At the DFT (r2SCAN) level, MnRh2Al8 (Immm) (remark: metallic, and in good metals electrons carry most of the heat) shows a Pugh ratio (K/G) of 1.86, a longitudinal wave speed cL of 6.79 km/s, a shear-wave speed cs of 3.80 km/s, an average elastic wave velocity vm of 4.23 km/s, a characteristic Debye temperature Θ of 513 K and a minimum lattice thermal conductivity κ_min of 1.3 W/m-K. According to DFT (r2SCAN), NH4LiBeF4 (Pna21) has a Pugh ratio (K/G) of 2.47, a longitudinal wave speed cL of 5.51 km/s, a shear-wave speed cs of 2.83 km/s, an average elastic wave velocity vm of 3.17 km/s, a characteristic Debye temperature Θ of 453 K and a minimum lattice thermal conductivity κ_min of 1.4 W/m-K.